Calculated properties

At the LAK on r2SCAN geometries level, an O atom (bonded to 2 In and 2 Zn; 3.74 Å from the defect) at an O vacancy holding two H (charge +2; as one H on metal and a hydroxyl; the missing O was bonded to 4 In; nearest metals In at 2.3 Å, In at 2.3 Å, In at 2.3 Å, In at 2.6 Å and Ga at 3.6 Å) in a-InGaZnO4 at a low density of 5.53 g/cm³ (remark: such values missed their lab check; a learned potential made the glass) shows a nuclear quadrupole coupling constant C_Q of ¹⁷O of 1.02 MHz.